Computed values

clean RuAl(110), surface Ru atom (bonded to 6 Al and 4 Ru, and to F of the adsorbate; level with the adsorbate-free surface's top heavy atom) beside reacted HF (split into F (on Al and Ru) and H (on Ru)), at a coverage of 1.00/nm²; r2SCAN on r2SCAN+rVV10 geometries (remark: other products may be lower); Bader charge on Ru in the ground state: -1.48 e; Ru Bader charge (core-hole state, incl. hole charge): -1.35 e
clean Ru(0001), surface Ru atom (bonded to 9 Ru, and to Ti of the adsorbate; level with the adsorbate-free surface's top heavy atom; one of 2 alike) beside the adsorbed product of the step TiCl2* → TiCl* + Cl* (earlier: TiCl4 dissociates at its bond to Cl, then the fragment gives Cl to the face), at a coverage of 0.99/nm²; r2SCAN on r2SCAN+rVV10 geometries (remark: the product may have lower forms); Bader charge on Ru in the ground state: -0.29 e; Ru Bader charge (core-hole state, incl. hole charge): -0.54 e; initial-state ΔBE(Ru 3d5/2) range across like atoms (max − min): 0.11 eV